Computed values

| Formula | Space group | Method | Result |
|---|---|---|---|
| I41/amd TiO2(112) on F-43m AlP(100) | - | r2SCAN+rVV10 | minimum atom–atom distance between film and substrate 1.80 angstrom; interface dipole barrier -1.06 eV |
| AlGaAs2 (100) [zincblende (110)] on top of Ga2AsP (100) [zincblende (110)] | - | r2SCAN+rVV10 with HSE06 band edges | valence-band offset (AlGaAs2 minus Ga2AsP) -0.0364 eV; conduction-band offset (AlGaAs2 minus Ga2AsP) -0.0462 eV |
| Ta6CN2 | P312 | rev-vdW-DF2 | total magnetic moment per atom 0.00 μ_B/atom |
| MgF2 (100)/HgCdTe2 (001) [zincblende (100)] junction | - | r2SCAN+rVV10 | work of separation W_sep 0.313 J/m^2; minimum atom–atom distance between film and substrate 3.01 angstrom; interface dipole barrier 0.452 eV |
| Im-3m K(110) on Fm-3m MgO(100), fit 2 | - | r2SCAN+rVV10 | minimum atom–atom distance between film and substrate 3.58 angstrom; interface dipole barrier 0.477 eV |
| MoTe2/MoSSe heterobilayer | - | r2SCAN+rVV10 | binding energy per unit area 17.3 meV/Å²; vertical distance between the layers 3.74 angstrom; interfacial dipole step ΔV -0.0164 eV |
| InGaAs (In fraction 0.875)/In0.3125Al0.6875As0.5Sb0.5 interface, (001) orientation, at the in-plane lattice constant of In0.375Al0.625As | - | HSE06 + spin-orbit coupling | conduction-band offset (In0.3125Al0.6875As0.5Sb0.5 minus In0.875Ga0.125As) 1.07 eV; theoretical Eg(In0.875Ga0.125As) 0.376 eV; theoretical Eg(In0.3125Al0.6875As0.5Sb0.5) 1.22 eV |
| F-43m GaP(110) on Pna21 CdP2(110), fit 3 | - | r2SCAN+rVV10 with HSE06 band edges | valence-band offset (GaP minus CdP2) 0.575 eV; conduction-band offset (GaP minus CdP2) 0.670 eV |